{"compound": "tetragonal Mg14NiFeO16", "space_group": "P4/mmm", "method": "r2SCAN+U", "mean Bader charge (Mg) [e]": 1.74, "mean Bader charge (Ni) [e]": 1.24, "mean Bader charge (Fe) [e]": 1.39, "mean Bader charge (O) [e]": -1.69}
{"compound": "Li2InSbI6", "space_group": "R-3", "method": "r2SCAN+rVV10", "mean Bader charge (Li) [e]": 0.91, "mean Bader charge (In) [e]": 0.67, "mean Bader charge (Sb) [e]": 1.05, "mean Bader charge (I) [e]": -0.59}
{"compound": "monoclinic ZnUF6", "space_group": "C2/m", "method": "r2SCAN+U", "mean Bader charge (Zn) [e]": 1.56, "mean Bader charge (U) [e]": 2.89, "mean Bader charge (F) [e]": -0.74}
{"compound": "triclinic Gd2W4O15", "space_group": "P-1", "method": "r2SCAN meta-GGA", "mean Bader charge (Gd) [e]": 2.31, "mean Bader charge (W) [e]": 3.02, "mean Bader charge (O) [e]": -1.11}
{"compound": "La3Au4Si4", "space_group": "Immm", "method": "r2SCAN meta-GGA", "mean Bader charge (La) [e]": 1.62, "mean Bader charge (Au) [e]": -1.15, "mean Bader charge (Si) [e]": -0.06}
{"compound": "Y2AuSn2", "space_group": "C2/m", "method": "r2SCAN meta-GGA", "mean Bader charge (Y) [e]": 1.61, "mean Bader charge (Au) [e]": -1.44, "mean Bader charge (Sn) [e]": -0.89}
{"compound": "monoclinic Ca2Pt2AlSn3", "space_group": "Cm", "method": "r2SCAN meta-GGA", "mean Bader charge (Ca) [e]": 1.38, "mean Bader charge (Pt) [e]": -2.09, "mean Bader charge (Al) [e]": 1.48, "mean Bader charge (Sn) [e]": -0.02}
{"compound": "orthorhombic Y2RhAgGa4", "space_group": "Amm2", "method": "r2SCAN meta-GGA", "mean Bader charge (Y) [e]": 1.67, "mean Bader charge (Rh) [e]": -1.25, "mean Bader charge (Ag) [e]": -0.92, "mean Bader charge (Ga) [e]": -0.29}